| Compound | Symmetry | Case | Method | Remark | Result |
|---|---|---|---|---|---|
| c-CeO2(110) (fluorite, Fm-3m, free-standing slab, 8 cation layers) | - | bare | HSE06 on r²SCAN+rVV10 geometries | not checked against measurements | surface energy (mean of both faces) 1.17 J m⁻²; energy relative to the bulk cubic (fluorite, Fm-3m) phase 379.8 meV per cation; magnitude of the vacuum-level step across the film 0.00 eV |
| melt-quenched amorphous InGaZnO4 (quench rate 270 K/ps) | - | O atom (bonded to 2 In and 1 Ga; 3.06 Å from the defect) at an O vacancy holding one H (charge -1; as H on metal; the missing O was bonded to 2 In, 1 Ga and 1 Zn; nearest metals In at 1.9 Å, Ga at 1.9 Å, Zn at 2.0 Å, In at 2.7 Å and Ga at 3.6 Å) | LAK on r²SCAN geometries | such values missed their lab check; a learned potential made the glass; it may ionize in a larger cell; metals trap two of the electrons, and in HSE06 such forms are almost never as stable as charge +1 | ¹⁷O C_Q 5.35 MHz |
| the gas-phase dissociative ionization e⁻ + RuH(PF3) → Ru(PF3) + H⁺ + 2 e⁻ | - | - | B2GP-PLYP-D3(BJ)//ωB97X-D3(BJ) | not checked against measurements | minimum energy thermochemically required for the reaction at 0 K 16.34 eV |
| the gas-phase ion-pair formation e⁻ + Te(iPr)F → Te(iPr)⁺ + F⁻ + e⁻ | - | - | B2GP-PLYP-D3(BJ)//ωB97X-D3(BJ) | not checked against measurements | minimum energy thermochemically required for the reaction at 0 K 8.21 eV |
| the aqueous equilibrium [Ni(C6H4O2)(H2O)4] + C6H4O2²⁻ ⇌ [Ni(C6H4O2)2(H2O)2]²⁻ + 2 H2O | - | ligand, in any protonation state: catecholate | ωB97M-V/SMD//B3LYP-D4 with 12 explicit outer waters | this method missed its lab check; the method's mean absolute error on like measurements is 1.8 log units | decadic logarithm of the complexation constant at 25 °C 9.1; ΔG° of reaction at 25 °C -52.2 kJ mol⁻¹ |
| gaseous In(CF3) | - | name: (trifluoromethyl)indium | binary-encounter-Bethe (BEB) theory on Hartree-Fock orbitals with an ωB97M-V threshold | not checked against measurements | electron-impact ionisation rate coefficient for Maxwellian electrons at kT = 2 eV 2.8e-16 m³/s; electron-impact ionisation rate coefficient for Maxwellian electrons at kT = 3 eV 1.7e-15 m³/s; electron-impact ionisation rate coefficient for Maxwellian electrons at kT = 5 eV 9.4e-15 m³/s; electron-impact ionisation rate coefficient for Maxwellian electrons at kT = 10 eV 4.7e-14 m³/s |
| the gas-phase dissociation AlCl2Br⁺ → AlCl2 + Br⁺ | - | - | ωB97M-V//ωB97X-D3(BJ) | not checked against measurements | D(0 K) 5.09 eV |
| AlH(N(CH3)2)/IrAl(110) (Al/Ir termination) | - | - | rev-vdW-DF2 | a bond is so stretched that an adsorbate may be little more than its pieces | Bader net charge Q_ads 1.08 e; work function change upon adsorption at one adsorbate per 1.02 nm² -0.65 eV; highest harmonic vibrational frequency of the adsorbate 2993 1/cm |
| clean Ge(001)-2×1, strained by −1.5% in its plane | - | reaction PH3(g) → PH2* + H* (dissociative adsorption) at the two atoms of one dimer (bare Ge and bare Ge), 2.48 nm² cell | HSE06-D3(BJ)//r²SCAN+rVV10 | not checked against measurements | E_ads before reaction (negative = bound) -1.15 eV; E_rxn (product vs. separated reactants) -1.61 eV |
| MgO | Fm-3m, No. 225 | N replacing O, charge +1, 2 unpaired electrons, no free-carrier scattering | PBEsol (partly with r²SCAN force constants) + T-matrix and Boltzmann transport | the same calculation in r2SCAN missed its lab check on dopants that give free carriers; the defect's scattering is probably a little low; leaves out scattering by the defect's spin or reorientation; sensitive to a small gap between the defect's levels | number density of defects degrading the 300 K lattice thermal conductivity by 10% 1.8e+19 cm^-3; number density of defects degrading the 300 K lattice thermal conductivity by 50% 2.4e+20 cm^-3 |
| Ru(hcp)(0001) / a-TaN, about 15 Å, melt-quenched / Ru(hcp)(0001) | - | the lowest in energy of 3 small samples, listed from the bottom up, close-packed rows parallel | RPBE | the same calculation in r2SCAN missed its lab check; a learned potential made the glass | lowest unrelaxed work of separation among the cuts 3.37 J m⁻²; relaxed work of separation at the weakest unrelaxed cut 1.97 J m⁻²; rigid W_sep between the lower Ru and the TaN 3.37 J m⁻²; rigid-cut work of separation, TaN/upper Ru 4.68 J m⁻² |
| isolated system of one neutral oxygen atom and one neutral sulfur atom | - | lowest electronic state found, classical scattering by the repulsive part of the potential, by centre-of-mass energy | scalar-relativistic PBE0 | not checked against measurements | diffusion cross section at 100 eV 1.99 Å²; diffusion cross section at 300 eV 1.17 Å²; diffusion cross section at 1000 eV 0.483 Å²; diffusion cross section at 3000 eV 0.192 Å² |
| gas-phase dissociative electron attachment e⁻ + TaCl4(dmp) → TaCl4⁻ + dmp | - | dmp: 3-dimethylaminopropyl | ωB97M-V//ωB97X-D3(BJ) | not checked against measurements; a ground state's spin is unsure | minimum energy thermochemically required for the reaction at 0 K 1.28 eV |
| Ga substituting for one Pd atom in the first layer of the Pd(100) surface | - | - | r²SCAN+rVV10 on rescaled rev-vdW-DF2 geometries | the same calculation in rev-vdW-DF2 missed its lab check on pure metals | E_form(Ga_Pd) with respect to GaH3(g) − 3/2 H2(g) and solid Pd -3.71 eV; segregation energy relative to the equivalent site 3.9 Å below the surface (negative if this site is favored) 0.06 eV |
| bare Ru(0001) | - | (tert-butylimido)tris(dimethylamido)tantalum adsorbed on a full inhibitor layer of aniline (bound by aniline → C6H6N* + ½ H2; 1.9 per nm²), 1.57 nm² cell, gas at 10 Pa | transition-state theory on optB88-vdW//r²SCAN+rVV10 | not checked against measurements; with estimated vibrations | log10 of the equilibrium fractional coverage by the intact molecule at 250 °C, ignoring reactions -4.6 |
| a Ga vacancy near the interface of Al2O3 on GaN(0001) | - | 3.4 Å into the GaN from interface 1, the Ga face, (0001), of GaN against Al2O3, at a site bonded to 4 N | TASK | one site in one model; shallow levels aren't counted; the defect moves or rebonds away from this site; includes a wider rearrangement of the stack | equilibrium charge state with E_F = E_VBM of GaN 3 e; stable defect charge state at E_F = E_C of GaN -3 e |